DFT-r2SCAN gives RuPt5 in P4/mmm a Drude plasma energy ħΩ_p of 6.59 eV, a v_F,rms of 4.33 ×10⁵ m/s, a bulk resistivity × electron mean free path of 5.59 ×10⁻¹⁶ Ω m², a minimum plasma frequency of 5.50 eV, a maximum Drude plasma frequency of 7.07 eV and a product of bulk resistivity and mean free path (ρ_0λ) along the optimal axis of 4.81 ×10⁻¹⁶ Ω m². r²SCAN+rVV10 shifted to the HSE06 gap gives LaAgLi2Br6 in R3, rhombohedral a n(0) of 1.90, an optical dielectric constant of 3.60, a RI at 589 nm of 1.94, a birefringence Δn at long wavelengths of 0.020, a birefringence Δn at 589 nm of 0.022 and a V-number of 30. r²SCAN shifted to the HSE06 gap gives Li2AgAsO4 in I-42m an ordinary-ray index of refraction at a wavelength of 589 nm of 1.82 and a real part of the refractive index for E ∥ c at 589 nm of 1.81. DFT-r2SCAN gives InRu2Y2 in Immm, orthorhombic a D(E_F) of 0.68 per eV per atom. r²SCAN+rVV10 gives NpZnKSe3 in Cmcm, orthorhombic a nearest-neighbour Zn–Se distance of 2.42 Å, a nearest-neighbour Np–Se distance of 2.93 Å and a nearest-neighbour K–Se distance of 3.32 Å. DFT-r2SCAN predicts that Sn2Au15Ba2 in R-3m, rhombohedral has a C_abs/V of a small sphere in water (400–700 nm) of 23 μm²/μm³ and a C_abs/V of a small sphere in water (700–1350 nm) of 4.2 μm²/μm³. DFT-r2SCAN predicts that HfPdAg in I4mm has a C_abs/V of a small sphere in water (400–700 nm) of 13 μm²/μm³ and a C_abs/V of a small sphere in water (700–1350 nm) of 7.0 μm²/μm³. r²SCAN+U predicts that MnBO3 in C2/c, monoclinic has a m_e* of 0.98 mₑ. r²SCAN+rVV10 gives WNb3Te6Se2 in Imm2, orthorhombic a formation energy of -0.5 eV/atom. r²SCAN+rVV10 gives AgPb2Cl6 in P42/mnm an interband part of Im ε(ω) at a photon energy of 3 eV of 0.63 and an interband part of Im ε(ω) at a photon energy of 5 eV of 4.3. DFT-r2SCAN gives celsian-type Al2BaGe2O8 an electric field gradient V_zz at Ba of -7.30 ×10²¹ V/m², a quadrupole asymmetry parameter for barium of 0.68, a Ba NQCC (absolute value) of 41.7 MHz and a maximum barium nuclear quadrupole resonance (NQR) frequency of 22.4 MHz. DFT-r2SCAN gives Zn5AuPt4 in P4/mmm, tetragonal a formation energy of -0.5 eV/atom. DFT-r2SCAN predicts that BiHf2P in P63/mmc, hexagonal has a C_abs/V of a small sphere in water (400–700 nm) of 12 μm²/μm³ and a C_abs/V of a small sphere in water (700–1350 nm) of 5.6 μm²/μm³. DFT-r2SCAN predicts that WLaBO6 in P21, monoclinic has a m_e* (DOS) of 4.6 mₑ, a conduction-band effective DOS at room temperature of 2.5e+20 cm⁻³, a spacing of the two lowest CBs of 0.01 eV, a hole eff. mass of 3.6 mₑ, a m*_DOS,h of 6.3 mₑ and an effective DOS N_v (T = 300 K) of 4e+20 cm⁻³. DFT-r2SCAN gives PuPb2AgO6 in R3, rhombohedral a volume of 15 Å³/atom. DFT-r2SCAN predicts that Sn3Pt2NiYGd2 in Amm2, orthorhombic has a volume of 21 Å³/atom. DFT-r2SCAN predicts that CuMnHf4 in P4/mmm, tetragonal has a volume of 19 Å³/atom. r²SCAN+U gives FeVP2O8 in P21/m, monoclinic an elastic tensor component C11 of 137 GPa, an elastic tensor component C12 of 8.7 GPa, an elastic tensor component C13 of 61.0 GPa, an elastic tensor component C22 of 135 GPa, an elastic tensor component C23 of 3.5 GPa and an elastic tensor component C33 of 174 GPa. r²SCAN+rVV10 shifted to the HSE06 gap gives Ce2TlK3S6 in C2/m, monoclinic a computed absorption onset energy minus bandgap of 0.25 eV, a direct optical absorption onset E_onset at 10 μm⁻¹ of 2.15 eV, an α_direct at λ = 589 nm of 8.2 per μm and an ideal PCE at 0.5 μm absorber thickness (direct transitions only) of 26.2 %. DFT-r2SCAN predicts that Al3Ga4Zn4 in P-1, triclinic has a shear modulus of elasticity of 18.7 GPa, an E of 51.6 GPa, a negative ratio of transverse to axial strain of 0.38, a ρ of 5.68 g cm⁻³, a B of 70.7 GPa and a universal anisotropic index of 2.0. r²SCAN+U+rVV10 predicts that MnCuKBr5 in C2/c, monoclinic has a mean Bader atomic volume of potassium of 21.8 Å³, a mean Bader atomic volume of copper of 14.9 Å³, a mean Bader atomic volume of manganese of 12.1 Å³ and a mean Bader atomic volume of bromine of 36.7 Å³. r²SCAN+U+rVV10 gives Au2CoF8 in C2/m, monoclinic a mean Bader atomic volume of cobalt of 7.6 Å³, a mean Bader atomic volume of gold of 16.2 Å³ and a mean Bader atomic volume of fluorine of 12.6 Å³. DFT-r2SCAN gives Mn2PuSe4 in Cmcm a nearest-neighbour Mn–Se distance of 2.56 Å and a nearest-neighbour Pu–Se distance of 2.89 Å. r²SCAN shifted to the HSE06 gap predicts that RhScTe in F-43m, cubic has a n(0) of 3.83, an optical dielectric constant of 14.7, a RI at 589 nm of 4.16, a direct optical absorption onset E_onset at 1 μm⁻¹ of 1.01 eV, a computed absorption onset energy minus bandgap of 0.02 eV and a direct optical absorption onset E_onset at 10 μm⁻¹ of 1.55 eV.